DFT results

BaPAs (space group No. 11) by HISS → volume 27.4 A^3/atom
SnCu2BeSe4 (space group No. 82) by GW (G0W0@r²SCAN) → computed energy gap 0.85 eV
SrPb2S3 (space group No. 164) by MACE-MPA-0 (machine-learned potential) → bulk modulus 49 GPa
Ca4O4BrCl3 (space group No. 8) by r²SCAN+D3(BJ) (remark: doubtful) → CBM effective mass 1.32 m₀
ZnBaOSe (space group No. 186) by SCAN+rVV10 → harmonic mean of the directional hole effective masses 0.446 m₀
high-cristobalite aluminum orthophosphate by hybrid DFT (HSE06) → D_calc 1.931 g/cc, mean distance to the closest neighbouring atom 1.551 Å, unit-cell parameter a 7.486 Å, average P-site bond length (4 nearest neighbors) 1.517 Å [experiment: a = 7.21 Å (high-cristobalite, high-temperature form); AlPO4 (berlinite, P3121): density 2.64 g/cm³]
PbSi2CGe2 (space group No. 44) by rev-vdW-DF2 (remark: doubtful: it includes the strain energy of another functional's geometry) → ΔH_f 0.43 eV per atom
CdK2F6 (space group No. 225) by DFT (PBEsol) → ΔH_f -1.90 eV per atom
Zn2HgCaTe4 (space group No. 82) by hybrid DFT (HSE06) → computed smallest valence-to-conduction band gap at the same k-point 1.537 eV
RhPrSi (space group No. 129) by PBEsol+DMFT (remark: 4f levels left out) → computed energy gap 0.00 eV
ZnHf2N (space group No. 194) by revTPSS → computed energy gap 0.00 eV
Rh2MoMg (space group No. 123) by PET-OMAD-S (machine-learned potential) → elastic tensor component C44 119.0 GPa, Poisson's ratio (Hill) 0.265, longitudinal sound velocity v_l (polycrystalline) 5.617 km/s, v_t (polycrystal) 3.176 km/s, Θ_D (elastic) 431.5 K